Calculated properties

According to r2SCAN+rVV10, Cl6 K1 Sn1 Tb1 [No. 163] has a m_h (∥ ab) of 17 m_0 and a hole mass parallel to the c-axis of 34 m_0.